Computed values

Q: What does DFT (LDA) give for MgZnS2 in P-4m2?
A: The mixing enthalpy with respect to F-43m ZnS and F-43m MgS is 24.61 meV per atom.

Q: What does DFT-PBEsol give for MgZn3S4 in P-43m?
A: The mixing enthalpy with respect to F-43m ZnS and F-43m MgS is 11.63 meV per atom.